DFT results

With r2SCAN+U, we obtain for NiMgO2 (No. 123) a calculated density of 5.20 g/cm^3 and an E_compound − E_competing phases of -5 meV/atom.

Calculations on Li2CdSi (P63/mmc) with r2SCAN+rVV10 yield a shear modulus G of 35 GPa and a Young's modulus (Y) of 83 GPa.

Calculations on Ta2TiSbTe6 (No. 42) with r2SCAN+rVV10 yield a net magnetization of 0.0 Bohr magnetons per atom.

Calculations on ZnBe3Se4 (P-43m) (temperature: 500) with r2SCAN+rVV10 yield a κph ∥ c (500 K, BTE, r2SCAN) of 15.94 W/(m K).